Calculated properties

ordered Mg0.5Zn0.5O (R-3m); DFT (PBEsol); lattice constant a 3.007 Å; c 14.62 Å; density 5.296 g/cm3; average distance from each atom to its closest neighbor 2.112 Å; smallest first-neighbour distance of magnesium 2.104 Å; maximum distance from Mg to its first-shell neighbors 2.104 Å
GaNaSSe (R3m); PBE+D3(BJ); electronic DOS in a window of about ±0.2 eV centered on the Fermi energy 1.069 states/eV per atom; ⟨vF⟩ 2.171 10⁵ m/s
Al5P3As2 (I-4m2); DFT (PBE); atomic volume 21.9 A^3/atom
LaLi6Sc (R-3m); PET-OMat-S (machine-learned potential); atomic volume 22.9 A^3/atom